[GGA-PBEsol] Cu2Ti [P6/mmm]: formation energy from the elements = -0.13 eV/atom
[r²SCAN] BaSr3Pd [I4mm]: formation energy from the elements = -0.30 eV/atom
[N12] Ga3GeIrScSnY2 [Pm]: formation energy from the elements = -0.83 eV/atom
[r²SCAN] Cd3S2Se [Fdd2]: formation energy from the elements = -0.80 eV/atom
[SevenNet-0 (machine-learned potential)] RbLiRuF6 [P312]: formation energy from the elements = -2.31 eV/atom
[MS-B86bl] CrMo2N6Ta2W [Cm] (remark: doubtful: it includes the strain energy of another functional's geometry): formation energy from the elements = -0.39 eV/atom
[r²SCAN] AsIn10N2P3Sb4 [Pm] (remark: doubtful: it includes the strain energy of another functional's geometry): formation energy from the elements = -0.06 eV/atom
[r²SCAN] Mo3S5Se5Ti2 [Cm] (remark: doubtful: it includes the strain energy of another functional's geometry): formation energy from the elements = -0.94 eV/atom